Simulation summary

diamond cubic silicon, interstitial Be atom (Be$_{i}$), charge +1, spin 1/2, about D3d symmetry, nucleus: Si with 4 Si at 2.35 to 2.36 Å, 5.24 Å from the atom with the most spin, mean of 12 alike by PBEsol on HSE06 geometries (remark: the isotropic part lacks core polarization) => ²⁹Si isotropic hyperfine coupling constant -3.69 MHz, anisotropic ²⁹Si hyperfine constant b (A∥ = a + 2b) -0.55 MHz
ZnO (P63mc) at a doping level of 2.6×10²¹ cm⁻³ (6.25% substitution of Zn by As), periodic neutral doping, host r2SCAN lattice, single mirror plane at the site, without spin-orbit coupling by r2SCAN meta-GGA (remark: not checked against measurements; the mass is rough, as the band is strongly mixed) => carrier group velocity at the Fermi surface divided by that of the pristine host band, corrected for the array's zone folding 0.85
Ia-3 phase of In$_2$O$_3$ with arsenic incorporated at 3.12% of its indium sites (9.5×10²⁰ dopants per cm³), r2SCAN cell dimensions of the dopant-free crystal, periodic neutral dopants on 6-coordinate sites with O ligands, local point group 1, spin-orbit effects excluded by HSE06 on r2SCAN geometries (remark: not checked against measurements; another form is close in energy, and other methods may prefer it) => ratio of doped to pristine conduction band velocity where E$_F$ would lie with one electron per dopant, corrected for the array's zone folding 0.94, unfolded CB spectral weight at E$_F$ assuming 1 e⁻ per dopant 88 %, fraction of conduction-band weight on arsenic at the level one electron per dopant would fill to 1.6 %, site-projected conduction-band weight (replaced atom, before doping, at the level reached with one electron per dopant) 1.6 %
wurtzite aluminum nitride (P6$_3$mc), Ir on the Al site (IrAl), charge -1, spin 3/2, about C3v symmetry, nucleus: Al with 4 N at 1.89 Å, 5.12 Å from the atom with the most spin by PBEsol on HSE06 geometries (remark: the isotropic part lacks core polarization) => isotropic ²⁷Al HFCC 3.79 MHz, ²⁷Al anisotropic hyperfine constant b (A∥ = a + 2b) 0.40 MHz
m-hafnia, vanadium on the Hf site, in the q = +1 charge state by PBEsol (partly with r2SCAN force constants) + T-matrix (remark: not checked against measurements; the defect's scattering is probably a little low; a charged defect's resonance can depend on the cell's size; the host's anharmonic force constants fit less well than usual) => lowest phonon scattering resonance frequency (sharp or broad) from phase-shift analysis 6.3 THz
amorphous phase of InGaZnO$_4$ (270 K/ps quench), O atom (neighbours Ga at 1.87 Å (which has 4 O), Zn at 1.99 Å (5 O), Zn at 2.03 Å (4 O), In at 2.29 Å (5 O)), defect-free melt-quenched model 8, after rearrangement to a lower-energy configuration, 1 eV broadening, energies calibrated against the measured peak of ZnO by LAK with a full core hole on r2SCAN geometries (remark: not checked against measurements; a learned potential made the glass) => O K-edge absorption cross section at the 1st of 3 peaks 0.83 Mb, peak absorption cross section at the oxygen K edge (2nd peak out of 3) 0.90 Mb, O K-edge XAS peak height (absolute cross section, 3rd of 3 peaks) 0.37 Mb
the gas-phase protolysis MoI4 + CH3CH(CH3)OH → Mo(CH3CH(CH3)O)I3 + HI by ωB97X-D3(BJ) => r(Mo–O) for the bond formed in the first product 1.82 Å, Mayer bond order between the newly bonded Mo and O atoms in the first product 1.07, Hirshfeld charge of Mo in the first product 0.48 e, new H–I bond length in the second product 1.61 Å, Mayer bond order (MBO) of the newly formed H–I bond in the second product 0.99
Si–N bond rupture upon NH$_3$ attack on the silicon nitride model compound Si(NHSiH$_3$)$_3$-NH$_2$ in aqueous media, associative attack at 1 molar etchant, with 3 more water molecules included explicitly by ωB97M-V/SMD//B3LYP-D4 (remark: this method missed its lab check) => ΔG(separated reactants → adduct IM3) at 25 °C 60.2 kJ mol⁻¹, G(TS4) − G(separated reactants) for Si-N cleavage at 25 °C 65.0 kJ mol⁻¹, free energy of the product complex with respect to the isolated reactants at 25 °C 8.9 kJ mol⁻¹
NbC (Fm-3m), Zn migration by the vacancy mechanism, on C's site, paired with a vacancy of C by optB86b-vdW on r2SCAN geometries (remark: not checked against measurements) => solute–vacancy binding energy (positive = attractive) -0.07 eV
the reaction Si3H8* → SiH3SiHSiH3* + H* on Si-terminated Mo3Si(110) precovered with 17.0 O per nm², 1.35 nm² cell by RPBE//rev-vdW-DF2 (remark: the layer has a lower arrangement that the search missed; the saddle has no imaginary mode on a rigid slab; the surface itself rearranges; counts from the reactant's rearranged layer; the top may be too high, as its layer is in a higher form than the reactant's; the search may have missed a lower arrangement of the layer; may include a further rebuilding of the surface; it binds differently on the clean surface) => change in transition-state energy from the clean surface, with both energies relative to the gas 2.57 eV
tetragonal molybdenum disilicide (MoSi$_2$) (I4/mmm), one O atom captured by the Mo monovacancy, oxygen absorbed from gaseous O$_2$ at a site bordered by 3 Si, counting the cost of creating the vacancy by moving one Mo to its elemental phase by PBEsol on rescaled r2SCAN geometries (remark: not checked against measurements; vacancy energies converge slowly with the cell's size in this crystal) => solution energy E$_{sol}$ excluding zero-point energy 1.68 eV, impurity solution energy after r2SCAN zero-point correction 1.71 eV
transition state of the gas-phase addition Nb((CH3)3CN)(N(CH3)2)3 + BCl3 → Nb(BCl2NC(CH3)3)(N(CH3)2)3Cl, singlet PES, step 2/2 by ωB97X-D3(BJ) => imaginary frequency magnitude 130 cm⁻¹, length of the additional Nb-Cl bond between the two reactants 2.81 Å, bond order (Mayer) of the additional Nb···Cl bonding interaction between the reactants 0.44, Hirshfeld fragment charge (first reactant) 0.26 e
bulk GaF3 (R-3c), etch reaction GaF3(s) + pyridine(g) → GaF3(py)(g) (py = pyridine) by HSE06-D3(BJ)//r2SCAN+rVV10 (remark: only r2SCAN+rVV10 has a lab check's verdict) => overall reaction energy, normalised to the number of atoms removed 0.76 eV
P on Si's site with added H near the interface of Si4O5N2 on Si(001), 1.0 Å into the Si from interface 1 by HSE06 hybrid DFT (remark: one site in one model) => net magnetic moment (spin only) in charge state +2 0.00 μ_B
InAs (F-43m) at a substitutional Hg doping level of 5.6×10²⁰ cm⁻³ (In-site dopant fraction x = 3.12%), periodically arranged neutral impurities, cell dimensions from r2SCAN+rVV10 for the undoped crystal, no spin-orbit interaction by r2SCAN meta-GGA (remark: not checked against measurements) => impurity scattering potential for holes (rms matrix element times cell volume) at q = 0.52 Å⁻¹ and 0.24 eV from the valence band edge 76 eV Å³
cubic magnesium oxide (MgO) (Fm$\bar{3}$m), pair made of Li on the Mg site and Li on the Mg site (LiMg–LiMg), charge -1, spin 1/2, about C2v symmetry, nucleus: Mg with 6 O at 2.04 to 2.13 Å, 2.1 Å from the atom with the most spin, mean of 2 alike by HSE06 hybrid DFT (remark: HSE06, which gave the structure, may spread the hole too far; the isotropic part lacks core polarization) => ²⁵Mg Fermi contact term a$_{iso}$ 3.96 MHz, b(²⁵Mg) = (A∥ − a)/2 -0.59 MHz